DFT results

At the r²SCAN with HSE06 band edges level, LuSi on Si(001), with segregated As (remark: this method failed its lab check) shows an electron barrier of 0.23 eV and a hole barrier of 0.89 eV. According to r²SCAN+rVV10 with HSE06 band edges, a CaF2-type NiSi2(110)/tetragonal InGaSb2(100) [zincblende (110)] Schottky contact (remark: this method failed a lab check: a barrier's change between two metals on one substrate) has an electron barrier of 0.02 eV and a hole barrier of 0.09 eV. At the r²SCAN+rVV10 with HSE06 band edges level, P4132 Nb3Al2C(110) on F-43m SiGe(110) (remark: this method failed a lab check: a barrier's change between two metals on one substrate) shows an electron barrier of 0.70 eV and a hole barrier of 0.31 eV. According to r²SCAN+rVV10 with HSE06 band edges, a rhombohedral Y2C(0001)/rhombohedral Al2O3(0001) Schottky contact (remark: this method failed a lab check: a barrier's change between two metals on one substrate) has an electron barrier of 2.68 eV and a hole barrier of 5.51 eV.